We ran r2SCAN on NaInSn2 in P212121 and found that its mass density is 5.19 g/cm3, its formation energy ΔEcp relative to the most competing phases is 2 meV per atom and its energy of cohesion is 2.71 eV/atom.
When Cu6GeO8 in R-3m is calculated with r2SCAN+U, the mass density is 5.16 g/cm3.
When zirconium silicon telluride in P4/nmm is calculated with LDA, the mass density is 6.74 g/cm3, the formation energy ΔEcp relative to the most competing phases is -64 meV per atom and the total DOS at the Fermi energy is 0.09 per eV per atom. Experiment gives it a density of 6.309 g/cm³ (tetragonal, X-ray density from lattice parameters).
We ran HSEsol on Tl5NdS4 in C2/m and found that its mass density is 7.38 g/cm3 and its formation energy ΔEcp relative to the most competing phases is 17 meV per atom.